Calculated properties

r2SCAN on HSE06 geometries gives Sb on Sn's site next to a vacancy of Sn in rutile SnO2 in P42/mnm (charge -2, spin 1/2, about C1 symmetry, nucleus: Sn with 6 O at 1.93 to 2.12 Å, 2.09 Å from the atom with the most spin) (remark: not fully relaxed; the isotropic part lacks core polarization) an isotropic ¹¹⁹Sn hyperfine coupling a of 178 MHz and an axial ¹¹⁹Sn hyperfine coupling b (A∥ = a + 2b) of 6.13 MHz.